Simulation summary

1. gaseous PHF, name: fluorohydridophosphorus: G0W0@ωB97X-D3(BJ)//ωB97X-D3(BJ) (remark: not checked against measurements) vertical ionization energy from occupied level 7 (counted from the HOMO, degenerate levels as one) 17.1 eV, vertical ionization energy from occupied level 8 (counted from the HOMO, degenerate levels as one) 20.7 eV, vertical ionization energy from occupied level 9 (counted from the HOMO, degenerate levels as one) 21.4 eV, vertical ionization energy from occupied level 10 (counted from the HOMO, degenerate levels as one) 37.8 eV
2. gaseous PCl2(OEt), name: dichloro(ethoxy)phosphine: G0W0@ωB97X-D3(BJ)//ωB97X-D3(BJ) vertical ionization energy from occupied level 7 (counted from the HOMO, degenerate levels as one) 13.9 eV, vertical ionization energy from occupied level 8 (counted from the HOMO, degenerate levels as one) 14.5 eV, vertical ionization energy from occupied level 9 (counted from the HOMO, degenerate levels as one) 15.0 eV, vertical ionization energy from occupied level 10 (counted from the HOMO, degenerate levels as one) 15.6 eV, vertical ionization energy from occupied level 11 (counted from the HOMO, degenerate levels as one) 16.9 eV, vertical ionization energy from occupied level 12 (counted from the HOMO, degenerate levels as one) 17.1 eV
3. gaseous ReO2(NMe2), name: (dimethylamido)dioxorhenium: G0W0@ωB97X-D3(BJ)//ωB97X-D3(BJ) (remark: not checked against measurements) vertical ionization energy from occupied level 7 (counted from the HOMO, degenerate levels as one) 13.8 eV, vertical ionization energy from occupied level 8 (counted from the HOMO, degenerate levels as one) 13.8 eV, vertical ionization energy from occupied level 9 (counted from the HOMO, degenerate levels as one) 14.6 eV, vertical ionization energy from occupied level 10 (counted from the HOMO, degenerate levels as one) 14.8 eV, vertical ionization energy from occupied level 11 (counted from the HOMO, degenerate levels as one) 15.3 eV, vertical ionization energy from occupied level 12 (counted from the HOMO, degenerate levels as one) 16.8 eV
4. gaseous AlMe(hfac), name: (hexafluoroacetylacetonato)(methyl)aluminium: G0W0@ωB97X-D3(BJ)//ωB97X-D3(BJ) (remark: not checked against measurements) vertical ionization energy from occupied level 7 (counted from the HOMO, degenerate levels as one) 14.3 eV, vertical ionization energy from occupied level 8 (counted from the HOMO, degenerate levels as one) 14.6 eV, vertical ionization energy from occupied level 9 (counted from the HOMO, degenerate levels as one) 14.7 eV, vertical ionization energy from occupied level 10 (counted from the HOMO, degenerate levels as one) 14.8 eV, vertical ionization energy from occupied level 11 (counted from the HOMO, degenerate levels as one) 15.1 eV, vertical ionization energy from occupied level 12 (counted from the HOMO, degenerate levels as one) 15.1 eV
5. gaseous TiHCl3, name: trichlorohydridotitanium: G0W0@ωB97X-D3(BJ)//ωB97X-D3(BJ) (remark: not checked against measurements) vertical ionization energy from occupied level 7 (counted from the HOMO, degenerate levels as one) 14.1 eV, vertical ionization energy from occupied level 8 (counted from the HOMO, degenerate levels as one) 25.0 eV